Simulation summary

crystal  symmetry  system  theory  remark  smallest-magnitude principal component of A(²⁷Al) [MHz]  ²⁷Al principal hyperfine constant A_ii (middle in magnitude) [MHz]  largest-magnitude principal value of the ²⁷Al hyperfine tensor [MHz]
theta-alumina  -  aluminum–oxygen divacancy, charge +2, spin 3/2, on the Al site with 4 O at a mean 1.77 Å and the O site with 3 Al at a mean 1.83 Å, about Cs symmetry, nucleus: Al with 6 O at 1.85 to 1.93 Å, part of the defect, 3.52 Å from the atom with the most spin  hybrid DFT (HSE06)  the ground state is unsure; the isotropic part lacks core polarization  -19.6  -20.7  -21.2
wurtzite AlN  P63mc  Al on N's site, charge -1, spin 1/2, about Cs symmetry, nucleus: Al with 4 Al at 2.25 to 2.27 Å, part of the defect and with the most spin  hybrid DFT (HSE06)  the isotropic part lacks core polarization  -50.1  -55.0  129